## FePtRhV (space group Pmmm)
optB88-vdW results
remark: doubtful
N(E) within ~0.2 eV of EF: 0.564 states/eV per atom
Fermi-surface average of vF: 3.604 10⁵ m/s
spin polarization near the Fermi level: -67.96 %
maximum local spin moment: 2.684 Bohr magnetons

## CaPd₇ (space group Fm3̄m)
LDA results
N(E) within ~0.2 eV of EF: 1.323 states/eV per atom

## AsMo₂Sc₄Te (space group Cmmm)
HISS results
N(E) within ~0.2 eV of EF: 0.851 states/eV per atom

## GaAlNAs (space group P2221), -1% biaxial strain in the (010) plane
AM05 results
remark: doubtful: the average over energy may be far from the value at the Fermi level itself, and can even change the other way
N(E) within ~0.2 eV of EF: 0.174 states/eV per atom